Simulation summary

LDA gives a 2D sheet of In3GaTe4 (-1.5% uniaxial strain along a shortest lattice vector) (remark: doubtful) an electron effective mass m* of 0.15 m_0.